Computed values

| formula | symmetry | method | result |
|---|---|---|---|
| tetragonal Zr₄FeZn₃ | P4/mmm, No. 123 | DFT (r2SCAN) | Drude plasma energy ħΩ_p 2.39 eV; rms electron group velocity at E_F 2.77 ×10⁵ m/s; ρ_0 × λ 26.4 ×10⁻¹⁶ Ω m²; lowest Drude plasma frequency 1.18 eV; maximum plasma frequency 2.81 eV; resistivity–mean free path product along the best axis 19.6 ×10⁻¹⁶ Ω m² |
| LiTl2CrCl6 | P-3m1 | r2SCAN+U+rVV10 | net spin moment 0.00 μB/atom |